Simulation summary

Formula & Case & Theory & Remark & Arrhenius E$_a$ for molecular desorption at 250 °C [eV] & Common logarithm of k$_{des}$ in s⁻¹ for the molecularly adsorbed species leaving intact at 150 °C & Common logarithm of k$_{des}$ in s⁻¹ for the molecularly adsorbed species leaving intact at 250 °C & Common logarithm of k$_{des}$ in s⁻¹ for the molecularly adsorbed species leaving intact at 350 °C \\
\hline
methylated a-SiO$_2$ (SiOCH model) with 2.8 Si-CH$_3$ and 1.4 OH per nm² & bis(ethylcyclopentadienyl)ruthenium adsorbed on a full inhibitor layer of 1,3-dimethylimidazol-2-ylidene (bound by IMe + H* → C5H9N2*; 0.7 per nm²), supercell area of 1.45 nm² & transition-state theory on optB88-vdW//r2SCAN+rVV10 & not checked against measurements; one patch of a glass that a learned potential made; the slab may have a lower form; with estimated vibrations & 1.04 & 5.8 & 8.2 & 9.8 \\